Calculated properties

r²SCAN gives CaIrIn<sub>4</sub> (#51) a mean atomic volume of 23.2 Å³/atom.
PBEsol with the coupling to phonons gives La<sub>6</sub>InGa (#123) an electronic specific heat coefficient γ of 79.59 mJ/(mol K²).
r2SCAN+rVV10 predicts that Ba<sub>2</sub>ReO<sub>5</sub>(CN) (#6) has a minimum optical vibrational frequency of 42 cm⁻¹, a wavenumber of the highest vibrational mode at the Brillouin zone center with TO–LO splitting of 2130 cm⁻¹, a total bandwidth of hyperbolic dispersion of 307 cm⁻¹ and a frequency of the softest polar mode of 42 cm⁻¹.
r2SCAN+rVV10 gives LiBiI (R-3m) a heat of formation of -0.84 eV per atom.
r²SCAN predicts that Na<sub>2</sub>Au (#62) has a solar absorptivity of a planar surface of 34 %, a Q<sub>LSP</sub> (−ε′/ε″) at 633 nm of 1.58, a power reflection coefficient at 633 nm of 71 % and a visible light transmittance of a film 10 nm thick of 65 %.
r²SCAN gives HfAu (#129) a ρ<sub>el</sub>-ph (T = 300 K, lowest-resistivity direction) of 13.41 μΩ cm, a maximum-to-minimum directional resistivity ratio of 1.91, a ρ<sub>ph</sub>(77 K) from Ziman's formula with r2SCAN of 3.09 μΩ cm, a phonon-limited temperature coefficient of resistivity α (r2SCAN, 300 K) of 0.348 % per K, a τ<sub>Drude</sub> (300 K, r2SCAN) of 15.2 fs and a r2SCAN plasma frequency of 4.49 eV.
PBEsol, harmonic gives KSbO<sub>3</sub> (#148) a lowest Γ-point optical phonon frequency (PBEsol, negative if imaginary) of 130 cm⁻¹, a PBEsol wavenumber of the highest mode at q = 0 with no LO-TO correction of 629 cm⁻¹, a lowest phonon frequency at cell-doubling q-points (PBEsol, negative if imaginary) of 44 cm⁻¹, a PBEsol frequency of the most unstable phonon mode (negative, or 0 if no mode is unstable) of 0 cm⁻¹, a maximum phonon frequency (PBEsol) of 644 cm⁻¹ and an average phonon frequency (PBEsol) of 333 cm⁻¹.
In experiments on K0.5Bi0.5TiO3 (alloy, P4mm), the optical gap is 3.01 eV (ceramic, direct, (αhν)^2 plot, UV-visible Tauc plot). In experiments on K0.5Bi0.5TiO3 (alloy, tetragonal, P4mm), the density is 5.77 g/cm³ (ceramic, 298 K, X-ray density, powder XRD Rietveld). HSE06 predicts that KBiTi2O6 (R3) has a computed direct gap E<sub>g</sub>^dir of 4.62 eV and a volumetric mass density of 4.90 g/cm3.
PBEsol gives TaBe<sub>2</sub>B<sub>3</sub> (#156) a mean atomic volume of 8.8 Å³/atom.
r²SCAN gives MoPN (#36) a magnetic moment per atom of 0.00 μB per atom.
r2SCAN, averaged at 300 K gives rosiaite-type CaSb<sub>2</sub>O<sub>6</sub> a ⟨m<sub>h</sub>*⟩ of 4.778 m₀.
r²SCAN predicts that ScAs (#194) has a volumetric mass density of 4.77 g/cm3, a ΔE vs. competing phases of 40 meV atom⁻¹ and a total density of states (TDOS) at E<sub>F</sub> of 0.11 per eV per atom.